Simulation summary

We ran BEEF-vdW on neutral C_{i} in In5ZnRh2 (P42/m) (relative to the pure elements, supercell of 32 atoms) (remark: doubtful: it includes the strain energy of another functional's geometry) and found that its E_form is 3.14 eV.
When neutral V_{Se} (next to 2 Cd and 2 Zn) in ordered Mg0.25Cd0.25Zn0.5Se (Pmm2) (relative to the pure elements, supercell of 32 atoms) is calculated with MACE-MPA-0 (machine-learned potential), the E_form is 2.97 eV.
We ran MACE-MPA-0+D3(BJ) (machine-learned potential) on a neutral Se vacancy (site 5 of 9) in Hf5SSe9 (P3m1) (45-atom cell, from the pure elements) and found that its E_form is 3.11 eV.
We ran r²SCAN+SOC on neutral V_{Pd} (4-fold site) in In4AgPd3Ba2 (C222) (relative to the pure elements, supercell of 30 atoms) (remark: doubtful: it includes the strain energy of another functional's geometry) and found that its E_form is 1.15 eV.
When neutral In_{Al} in ordered In0.5Ga0.25Al0.25P (Pc) (relative to the pure elements, supercell of 32 atoms) is calculated with PBEsol+D3(BJ) (remark: doubtful: it includes the strain energy of another functional's geometry), the E_form is 0.54 eV.
When a neutral Sc vacancy in ScAsO3 (R3m) (35-atom cell, from the pure elements) is calculated with GGA-PBEsol, the E_form is 9.82 eV.
We ran r²SCAN on neutral Ca_{i} in Ga3Pd2Ca (P6/mmm) (relative to the pure elements, supercell of 36 atoms) and found that its E_form is 1.64 eV.
We ran r²SCAN on neutral Sc_{Fe} in Al8Fe4Sc (I4/mmm) (relative to the pure elements, supercell of 26 atoms) and found that its E_form is 2.02 eV.
When neutral B_{i} in Mo3Nb2 (R-3m) (35-atom host supercell, Nb-rich regime) is calculated with r²SCAN+rVV10+SOC (remark: doubtful: it includes the strain energy of another functional's geometry), the E_form is 1.12 eV.
When neutral Zn_{Y} in Zn7AuY2 (P-4m2) (relative to the pure elements, supercell of 30 atoms) is calculated with GGA-PBEsol, the E_form is 2.82 eV.
We ran PET-OMat-S (machine-learned potential) on a neutral Al vacancy (site 1 of 4) in ScAlN2 (Pm) (32-atom cell, from the pure elements) and found that its E_form is 8.40 eV.
When neutral Pd_{i} in PdK2S2 (Cmc21) (relative to the pure elements, supercell of 30 atoms) is calculated with HSE06, the E_form is 0.92 eV.
We ran r²SCAN+rVV10 on neutral Mo_{S} (site 5 of 8) in Mo2WTaS8 (Pm) (relative to the pure elements, supercell of 24 atoms) and found that its E_form is 4.63 eV.
We ran N12 on neutral Se_{S} (next to 1 Hg and 3 Zn) in ordered Hg0.5Zn0.5S0.5Se0.5 (Pm) (relative to the pure elements, supercell of 32 atoms) (remark: doubtful: it includes the strain energy of another functional's geometry) and found that its E_form is -0.04 eV.
We ran optB88-vdW on neutral V_{Sn} in SnAu2BaSb (I-4m2) (relative to the pure elements, supercell of 25 atoms) (remark: doubtful: it includes the strain energy of another functional's geometry) and found that its E_form is 0.18 eV.
We ran r²SCAN+SOC on neutral Ti_{Te} (site 2 of 7) in ordered Zr0.75Ti0.25Se0.25Te1.75 (P3m1) (relative to the pure elements, supercell of 36 atoms) (remark: doubtful: it includes the strain energy of another functional's geometry) and found that its E_form is 3.73 eV.
When neutral Mo_{Ta} in Mo3W4Ta (Pmmm) (relative to the pure elements, supercell of 32 atoms) is calculated with r²SCAN, the E_form is 0.29 eV.
We ran vdW-DF3-opt2 on neutral Ga_{Cu} in Ga2CuAu4 (Pbam) (relative to the pure elements, supercell of 28 atoms) (remark: doubtful: it includes the strain energy of another functional's geometry) and found that its E_form is -0.08 eV.
When a neutral Sc-on-Pd antisite in ScTiPd2 (P4/mmm) (32-atom cell, from the pure elements) is calculated with GGA-PBEsol, the E_form is 1.91 eV.
When a neutral P vacancy in Ti5P3 (P63/mcm) (32-atom cell, P-rich) is calculated with PET-OMAD-S (machine-learned potential), the E_form is 4.12 eV.
When neutral V_{Ni} (10-fold site) in Sn2Ni8Sb (Immm) (relative to the pure elements, supercell of 33 atoms) is calculated with r²SCAN, the E_form is 0.42 eV.
When a neutral Hf interstitial in SrHf2N3 (Immm) (30-atom cell, from the pure elements) is calculated with rev-vdW-DF2 (remark: doubtful: it includes the strain energy of another functional's geometry), the E_form is 5.81 eV.
We ran GGA-PBEsol on a neutral In-on-P antisite (site 1 of 4) in In2GaP3 (Pmm2) (24-atom cell, from the pure elements) (remark: doubtful) and found that its E_form is 2.50 eV.
We ran GGA-PBEsol on a neutral Hf vacancy (site 1 of 4) in Hf4Zr3C2N5 (P1) (42-atom cell, from the pure elements) and found that its E_form is 2.98 eV.
We ran r²SCAN on a neutral Ga vacancy in AgGa2Se4 (P-42m) (28-atom cell, from the pure elements) and found that its E_form is 4.02 eV.
We ran r²SCAN on neutral V_{Ir} in IrHfGe (P63mc) (relative to the pure elements, supercell of 36 atoms) and found that its E_form is 1.85 eV.
When neutral V_{Ta} (site 2 of 2) in ordered TaWS0.5Se3.5 (P3m1) (relative to the pure elements, supercell of 48 atoms) is calculated with HSE06+D3(BJ) (remark: doubtful: it includes the strain energy of another functional's geometry), the E_form is 4.72 eV.
When neutral Nb_{Zn} in ZnRh9Nb2 (P4/mmm) (relative to the pure elements, supercell of 48 atoms) is calculated with PET-OMat-S (machine-learned potential), the E_form is -1.40 eV.
We ran GGA-PBEsol on neutral V_{Cd} in Zn2CdRb2S4 (C2/m) (relative to the pure elements, supercell of 36 atoms) and found that its E_form is 3.17 eV.
We ran r²SCAN on neutral H_{i} in BiMgO3 (R-3) (relative to the pure elements, supercell of 70 atoms) and found that its E_form is -0.76 eV.
We ran PET-OMat-S+D3(BJ) (machine-learned potential) on neutral V_{Ge} (site 1 of 4) in Ba3Ge4 (Cmmm) (28-atom host supercell, Ba-rich regime) and found that its E_form is 0.21 eV.
When a neutral V vacancy in Ta3VN4 (P-6m2) (32-atom cell, from the pure elements) is calculated with r²SCAN, the E_form is 4.12 eV.